r²SCAN shifted to the HSE06 gap run on Ca4 S5 Sn1 (#79) finished: theoretical blueshift of the absorption onset from the bandgap = 0.22 eV, absorption threshold for vertical transitions at α = 10 μm⁻¹ = 2.34 eV, coefficient of direct absorption for 589 nm light = 0.00 per μm, maximum theoretical PV efficiency for a 0.5-micrometer-thick absorber (direct absorption only) = 13.9 %
r²SCAN shifted to the HSE06 gap run on SrSi7P10 (P1) finished: theoretical blueshift of the absorption onset from the bandgap = 0.34 eV, absorption threshold for vertical transitions at α = 10 μm⁻¹ = 2.56 eV, coefficient of direct absorption for 589 nm light = 4.1 per μm, maximum theoretical PV efficiency for a 0.5-micrometer-thick absorber (direct absorption only) = 22.5 %
r²SCAN shifted to the HSE06 gap with spin–orbit coupling run on Ca3Bi2 (R-3c) finished: theoretical blueshift of the absorption onset from the bandgap = 0.15 eV, absorption threshold for vertical transitions at α = 10 μm⁻¹ = 1.73 eV, coefficient of direct absorption for 589 nm light = 33 per μm, maximum theoretical PV efficiency for a 0.5-micrometer-thick absorber (direct absorption only) = 26.7 %
r²SCAN+rVV10 shifted to the HSE06 gap run on Pu3 Rb4 S8 Sc1 (#166) finished: theoretical blueshift of the absorption onset from the bandgap = 0.00 eV, absorption threshold for vertical transitions at α = 10 μm⁻¹ = 2.28 eV, coefficient of direct absorption for 589 nm light = 0.00 per μm, maximum theoretical PV efficiency for a 0.5-micrometer-thick absorber (direct absorption only) = 19.4 %